Computed values

LDA gives the (11-20) InBi surface in P-6m2 (15.4 Å thick) (remark: doubtful: it includes the strain energy of another functional's geometry) a specific surface energy of 0.43 J m-2.
r2SCAN gives the Hf_Zr defect (6-fold site) in Sc2Zr3C4 in C2/m (1/9 substitution) a DOS near EF (about ±0.4 eV) of 0.354 states/eV per atom.